First-principles data

At the r2SCAN level, C on O's site next to interstitial H in bixbyite In2O3 in Ia-3 (net spin 1 μB at charge 0 and 0 μB at charge -1) (remark: one charge is never the lowest (negative U); the carrier changes its orbital on the way; the host also self-traps holes; from an extrapolated curve; such barriers missed their lab check, and real ones can be far lower) shows a height of the crossing point above the initial-state minimum in the configuration coordinate diagram, hole capture at q = -1 of 0.41 eV. At the r2SCAN level, magnesium at a substitutional site adjacent to germanium at a substitutional site in cubic diamond (C) (spin state with total moment 0 μB for defect charge 0 and 1 μB for defect charge -1) (remark: it has rearranged away from the named sites; the carrier changes its orbital on the way; from an extrapolated curve; such barriers missed their lab check, and real ones can be far lower) shows a classical barrier to electron trapping by the defect in charge state 0, from configuration-coordinate curves of 0.24 eV.